Computed values

| formula | space group | case | functional | remark | result |
|---|---|---|---|---|---|
| Cd2Zn2S3Se | Fmm2 | Cu substituting for Zn, 10% Cu | DFT (r2SCAN) | - | a 8.013 Å; cell length b 8.066 Å; c lattice constant 11.39 Å; mean dopant-site bond length (CN = 4) 2.342 Å; relative variation of the volume per atom -0.433 % |
| Pd3SeSTe4 | Cm, #8 | point defect Sb_Te (site 1 of 4), site fraction 1/12 | DFT (r2SCAN) | - | a 12.34 Å; cell length b 3.957 Å; c lattice constant 8.662 Å; mean dopant-site bond length (CN = 3) 2.681 Å; relative variation of the volume per atom -0.383 % |
| RuLaBa2O6 | R-3, #148 | point defect In_Ru, site fraction 1/4 | DFT (r2SCAN) | not the ground state | a 6.119 Å; c lattice constant 14.76 Å; mean dopant-site bond length (CN = 6) 2.133 Å; relative variation of the volume per atom 1.656 % |
| TiAg2MgS4 | I-4, #82 | point defect As_S, site fraction 1/16 | hybrid DFT (HSE06) | - | calculated largest gap near EF 0.964 eV; calculated occupied-unoccupied gap 0.888 eV; net spin magnetic moment per cell 1 μ_B; largest local spin magnetic moment μ_spin 0.326 μ_B |
| ZrScLa2As4 | P2/m, #10 | point defect Vac_La[0] (site 2 of 2), periodic cell with 32 atoms | HISS | - | density of states N(E) averaged over approximately EF ± 0.4 eV 0.115 states/eV per atom |
| Sn3PdSr2 | Fmmm, #69 | point defect Pt_Pd, site fraction 1/4 | N12 | - | density of states N(E) averaged over approximately EF ± 0.4 eV 0.457 states/eV per atom |
| YNaP2S6 | P-1, #2 | point defect Vac_P[0] (site 1 of 2), periodic cell with 40 atoms | DFT (PBEsol) | - | net spin magnetic moment per cell 1 μ_B; largest local spin magnetic moment μ_spin 0.181 μ_B |
| Hg5BeTe6 | Cm, #8 | (010) surface plane, 13.5 Å thick film | SCAN+rVV10 | - | calculated minimum direct band gap 0.567 eV |
| PdCo2Fe2 | - | film, in (101) orientation,, slab thickness of about 11 Å, indexed in the ordered cell, Co atoms nearest the surface replaced with Ir | DFT (r2SCAN) | - | vacuum work function 4.71 eV |
| MgCaSrPSb | Cmc21, #36 | - | SevenNet-l3i5 (machine-learned potential) | - | polycrystalline shear modulus in the Voigt-Reuss-Hill approximation 21.33 GPa; Young's modulus (Voigt–Reuss–Hill average) 54.74 GPa; Poisson's ratio (Hill) 0.283; longitudinal sound speed in the polycrystalline material 4.471 km s⁻¹; isotropic aggregate VS 2.461 km s⁻¹; Debye temperature from elastic constants 266.6 K |
| Ga2Al4CrTi | P4/mmm, #123 | - | DFT (PBEsol) | - | calculated band gap Eg 0.00 eV |
| BiBa2I | R-3m, #166 | - | r2SCAN-L | doubtful: it includes the strain energy of another functional's geometry | formation energy from the elements -1.56 eV per atom |